First-principles data

At the r2SCAN level, KRbCdSiS4 (space group I222) shows a CBM effective mass of 0.39 m0. At the HSE06 level, neutral V$_{Al}$ (14-fold site) in RuRh$_2$Al$_3$ (space group P4/mmm, tetragonal) (24-atom host supercell) shows a D(E) averaged from about 0.4 eV below to about 0.4 eV above E$_F$ of 0.338 states/eV per atom. At the r2SCAN level, Si$_{Al}$ (next to 9 Al and 3 Cr) in alpha-Cr$_5$Al$_8$ (1 in every 16 substituted) (remark: doubtful: the cells may be in different spin or electronic states, so their differences needn't come from the stated change) shows a D(E) averaged from about 0.4 eV below to about 0.4 eV above E$_F$ of 0.549 states/eV per atom, a spin polarization near the Fermi level of -14.32 %, a total spin moment m$_s$ of the cell of 15.88 μB and a maximum local spin moment of 2.653 μB. At the PBEsol level, Na2UF6 (space group P-3) shows a calculated largest gap near E$_F$ of 4.215 eV and a calculated HOMO-LUMO energy gap ΔE$_{HL}$ of 0.232 eV. At the PBEsol level, Ag$_2$CdSiTe$_4$ (space group I$\bar{4}$2m, tetragonal) shows a lowest Γ-point phonon frequency excluding acoustic modes (imaginary reported as negative) of 29.46 cm⁻¹. According to r2SCAN, the (100) face of K$_2$LiScCl$_6$ (space group I4/m, tetragonal) (3.4-Å-thick slab) has a surface formation energy of 0.37 J/m2. According to r2SCAN+D3(BJ)-ATM, the (010) face of KNaTl$_2$O$_2$ (space group Cm, monoclinic) (3.5-Å-thick slab) has a valence band maximum below the vacuum level of 3.54 eV. According to HSE06, Ga$_{Tl}$ in CsHgTlCl$_6$ (space group P312, trigonal) (1 in every 6 substituted) has a calculated largest gap near E$_F$ of 3.313 eV and a calculated HOMO-LUMO energy gap ΔE$_{HL}$ of 3.313 eV. According to HSE06+D3(BJ), neutral V$_{S}$ (site 1 of 3) in ordered MoS$_{1.5}$Te$_{0.5}$ (space group P2/m, monoclinic) (24-atom host supercell) has a calculated largest gap near E$_F$ of 0.301 eV and a calculated HOMO-LUMO energy gap ΔE$_{HL}$ of 0.301 eV. At the r2SCAN+rVV10 level, In$_{Pb}$ in SrCaPb (space group Pnma, orthorhombic) (1 in every 8 substituted) shows a calculated HOMO-LUMO energy gap ΔE$_{HL}$ of 0.000 eV. At the HSEsol level, a freestanding sheet of NbWS$_2$Te$_2$ (space group Cm, monoclinic) (2 ML) shows a D(E) averaged from about 0.2 eV below to about 0.2 eV above E$_F$ of 0.468 states/eV per atom. At the r2SCAN level, O$_{B}$ in BaIr$_2$B$_2$ (space group I4/mmm, tetragonal) (1 in every 10 substituted) shows a substitution energy E$_{sub}$ of -3.30 eV. According to PET-OMAD-S (machine-learned potential), Sc$_6$As$_2$SeS$_3$ (space group C2, monoclinic) has a bulk modulus K of 96 GPa. At the MACE-MPA-0 (machine-learned potential) level, GaAl$_2$As$_3$ (space group Cmc2$_1$, orthorhombic) shows a bulk modulus K of 78 GPa. According to HSE06, the (001) face of HfCo$_4$Ge$_6$ (space group I$\bar{4}$2m, tetragonal) (12.8-Å-thick slab) has a D(E) averaged from about 0.2 eV below to about 0.2 eV above E$_F$ of 0.291 states/eV per atom. At the PBEsol level, Sc$_2$TiZn$_6$ (space group P6/mmm, hexagonal) shows an E$_{form}$ of -0.31 eV/atom.